Crystal & Space group & System & Method & Remark & Result \\
\hline
monoclinic HfO2 & - & O monovacancy complexed with a Zr dopant on a Hf site, charge -1, spin 1/2, on the O site with 4 Hf at a mean 2.20 Å, about C1 symmetry, nucleus: O with 4 Hf at 2.12 to 2.26 Å, 3.89 Å from the atom with the most spin & PBEsol on HSE06 geometries & - & a_iso(¹⁷O) -2.98 MHz; ¹⁷O anisotropic hfi parameter (A∥ − a)/2 -3.10 MHz; nuclear quadrupole coupling constant of ¹⁷O -1.33 MHz; Voronoi atomic spin population ρ 0.043 electrons \\
theta-Al2O3 & #12 & O monovacancy complexed with a N dopant on an O site, charge 0, spin 1/2, on the O site with 3 Al at a mean 1.83 Å and the O site with 4 Al at a mean 1.93 Å, about Cs symmetry, nucleus: O with 3 Al at 1.75 to 1.88 Å, 1.75 Å from the atom with the most spin, mean of 2 alike & r2SCAN on HSE06 geometries & this charge is never the stable one; in a test radical the isotropic part was over 25% off the all-electron value & a_iso(¹⁷O) -34.4 MHz; ¹⁷O anisotropic hfi parameter (A∥ − a)/2 -6.56 MHz \\
β-Ga2O3 & #12 & Tc dopant on a Ga site, charge +3, spin 1/2, on the Ga site with 4 O at a mean 1.84 Å, about Cs symmetry, nucleus: O with 1 Tc at 1.73 Å and 2 Ga at 2.19 to 2.20 Å, 1.73 Å from the atom with the most spin & PBEsol on HSE06 geometries & - & a_iso(¹⁷O) -4.56 MHz; ¹⁷O anisotropic hfi parameter (A∥ − a)/2 -14.5 MHz; nuclear quadrupole coupling constant of ¹⁷O 3.83 MHz; Voronoi atomic spin population ρ 0.080 electrons \\